Calculations on cubic MnBe (Pm-3m) (compare: mixture) with DFT-PBEsol yield a band gap calculated with the PBEsol functional of 0.00 eV.